Calculated properties

With PBEsol+DMFT, we obtain for Rh₂W in Immm, orthorhombic (same cell size and shape as WCo₂) a calculated band gap Eg of 0.00 eV.